## InZnPdTi (space group #216)
r²SCAN results
density of states within about 0.2 eV of the Fermi energy: 0.501 states/eV per atom
average vF: 4.099 10⁵ m/s
ħω_p (directional average): 4.184 eV
product of resistivity and electron mean free path, averaged over directions: 13.69 10⁻¹⁶ Ω m²

## SnNi3 (space group #194)
revTPSS results
density of states within about 0.2 eV of the Fermi energy: 0.589 states/eV per atom

## NaCl-type chromium monocarbide, +1.6% biaxial strain in the (110) plane
GGA-PBEsol results
density of states within about 0.2 eV of the Fermi energy: 1.095 states/eV per atom
average vF: 2.675 10⁵ m/s
spin polarisation in the vicinity of the Fermi level: 41.71 %
largest on-site spin moment: 0.829 Bohr magnetons
elastic strain energy: 6.908 meV per atom
average in-plane stress (σxx + σyy)/2 (tensile > 0): 7.775 GPa

## Ir2Rh (space group #139), on the lattice of RhCu2
vdW-DF2 results
density of states within about 0.2 eV of the Fermi energy: 1.104 states/eV per atom
average vF: 5.795 10⁵ m/s

## Al4GaRhSc (space group #123)
GGA-PBEsol results
density of states within about 0.2 eV of the Fermi energy: 0.282 states/eV per atom
Hill-averaged shear modulus GH: 67.29 GPa
aggregate Young's modulus Y (VRH): 166.9 GPa
C11: 217.6 GPa
C12: 37.74 GPa
C13: 63.02 GPa

## GaCuW4 (space group #97)
r²SCAN results
density of states within about 0.2 eV of the Fermi energy: 0.499 states/eV per atom

## hexagonal Sb2Te (space group P-3m1)
TM results
density of states within about 0.2 eV of the Fermi energy: 0.073 states/eV per atom

## In4NiIr (space group #123), on the lattice of IrNiSn4
HISS results
density of states within about 0.2 eV of the Fermi energy: 0.365 states/eV per atom

## FeGaCu2Te4 (space group #82)
HSE results
density of states within about 0.2 eV of the Fermi energy: 0.252 states/eV per atom
spin polarisation in the vicinity of the Fermi level: 90.37 %
largest on-site spin moment: 3.362 Bohr magnetons

## Ta3WMo2 (space group P4/mmm)
WC results
density of states within about 0.2 eV of the Fermi energy: 0.699 states/eV per atom

## PdPtHf2 (space group #123)
HSE results
density of states within about 0.2 eV of the Fermi energy: 0.648 states/eV per atom
average vF: 6.122 10⁵ m/s

## Nb3S3SeTe2 (space group #8)
r²SCAN results
density of states within about 0.2 eV of the Fermi energy: 0.831 states/eV per atom

## SnCdPbTe3 (space group #156)
GGA-PBEsol results
density of states within about 0.2 eV of the Fermi energy: 0.098 states/eV per atom
Hill-averaged shear modulus GH: 19.71 GPa
aggregate Young's modulus Y (VRH): 52.13 GPa
C11: 75.32 GPa
C12: 32.61 GPa
C13: 39.69 GPa

## 1T-NbTe2 (space group P-3m1), +2.25% uniaxial strain along [11-20]
r2SCAN+rVV10 results
density of states within about 0.2 eV of the Fermi energy: 0.648 states/eV per atom
average vF: 4.400 10⁵ m/s
elastic strain energy: 4.050 meV per atom
uniaxial stress (+ tensile, − compressive): 2.088 GPa

## TaRhCu2 (space group I4/mmm)
SCAN results
density of states within about 0.2 eV of the Fermi energy: 0.535 states/eV per atom
average vF: 4.159 10⁵ m/s

## Sc3AlO (space group Pm-3m), on the lattice of Sc3GaO
HISS+SOC results
density of states within about 0.2 eV of the Fermi energy: 0.552 states/eV per atom

## GaHf2C (space group #166), on the lattice of Ti2GaC
r2SCAN+rVV10 results
density of states within about 0.2 eV of the Fermi energy: 0.290 states/eV per atom
average vF: 6.227 10⁵ m/s

## CaTlN (space group P4/nmm)
HSE12s results
density of states within about 0.2 eV of the Fermi energy: 0.105 states/eV per atom

## W3Ta2Nb (space group #35)
HISS+SOC results
density of states within about 0.2 eV of the Fermi energy: 0.656 states/eV per atom

## GaPt2Ti3 (space group #123)
r²SCAN results
density of states within about 0.2 eV of the Fermi energy: 0.958 states/eV per atom

## Mg2GaGe (space group Amm2)
r²SCAN results
density of states within about 0.2 eV of the Fermi energy: 0.163 states/eV per atom
average vF: 9.908 10⁵ m/s
ħω_p (directional average): 4.748 eV
product of resistivity and electron mean free path, averaged over directions: 23.68 10⁻¹⁶ Ω m²

## Pd2YLa (space group #225), on the lattice of LaYAg2
GGA-PBEsol results
density of states within about 0.2 eV of the Fermi energy: 0.742 states/eV per atom
average vF: 5.371 10⁵ m/s
ħω_p (directional average): 5.026 eV
product of resistivity and electron mean free path, averaged over directions: 11.45 10⁻¹⁶ Ω m²

## NiRu2Mo (space group #187), at 6 GPa
r²SCAN results
density of states within about 0.2 eV of the Fermi energy: 1.228 states/eV per atom
average vF: 3.299 10⁵ m/s
ħω_p (directional average): 6.171 eV
bare in-plane plasma frequency ωp,ab: 6.468 eV
ħω_p,c: 5.528 eV
product of resistivity and electron mean free path, averaged over directions: 5.679 10⁻¹⁶ Ω m²

## RuW2Nb2Ta (space group #65)
r²SCAN results
density of states within about 0.2 eV of the Fermi energy: 0.782 states/eV per atom
ħω_p (directional average): 5.529 eV
product of resistivity and electron mean free path, averaged over directions: 9.267 10⁻¹⁶ Ω m²